crystal; symmetry; system; functional; result
In4AsBi3; R3m; -; DFT-HSE06; electronic density of states near the Fermi level (within about 0.2 eV) 0.047 states/eV per atom
Sc2InS; R3m; -; mBEEF; electronic density of states near the Fermi level (within about 0.2 eV) 0.537 states/eV per atom
Ta2NbWRu2; Cmmm; -1.5% [001] uniaxial strain; DFT-PBEsol; "electronic density of states near the Fermi level (within about 0.2 eV) 0.720 states/eV per atom; elastic strain energy 2.669 meV per atom; uniaxial stress (+ tensile, − compressive) -3.551 GPa"
TiMo2; Cmme; -; OFR2; electronic density of states near the Fermi level (within about 0.2 eV) 1.215 states/eV per atom
SrZn2SiAs; I4mm; -; SG4; electronic density of states near the Fermi level (within about 0.2 eV) 0.355 states/eV per atom
PdNiCu4; P4/mmm; -; r²SCAN+rVV10; electronic density of states near the Fermi level (within about 0.2 eV) 0.439 states/eV per atom
Ta2PtPd; Cmmm; (001) biaxial strain, ε = +1%; WC; "electronic density of states near the Fermi level (within about 0.2 eV) 0.646 states/eV per atom; mean Fermi velocity ⟨vF⟩ 5.391 10⁵ m/s"
AgAl; Pnma; -; vdW-DF; electronic density of states near the Fermi level (within about 0.2 eV) 0.274 states/eV per atom
Zr3Pd; Pm-3n; -; PBEsol+SOC; electronic density of states near the Fermi level (within about 0.2 eV) 1.255 states/eV per atom
ZrPb; Cmcm; -; DFT-PBEsol; electronic density of states near the Fermi level (within about 0.2 eV) 0.570 states/eV per atom
ScSb; P63/mmc; 0.5 GPa; DFT-HSE06; electronic density of states near the Fermi level (within about 0.2 eV) 0.146 states/eV per atom
ordered W3Ge0.5Si0.5; Pm-3; -; rev-vdW-DF2; electronic density of states near the Fermi level (within about 0.2 eV) 0.452 states/eV per atom
Ta2Cu2Si2AsP; P4mm; on the lattice of Zr2Cu2Si2AsP; DFT (LDA); electronic density of states near the Fermi level (within about 0.2 eV) 0.431 states/eV per atom
Lu3SeS2; P-3m1; -; r²SCAN+SOC; electronic density of states near the Fermi level (within about 0.2 eV) 0.430 states/eV per atom
LaRuGeN; P4/nmm; -; TM; electronic density of states near the Fermi level (within about 0.2 eV) 0.432 states/eV per atom
Sc2SiTe; R-3m; -1% biaxial strain in the (10-10) plane; HSE03+SOC; "electronic density of states near the Fermi level (within about 0.2 eV) 0.136 states/eV per atom; elastic strain energy 1.980 meV per atom; average in-plane stress (tensile positive) -1.383 GPa"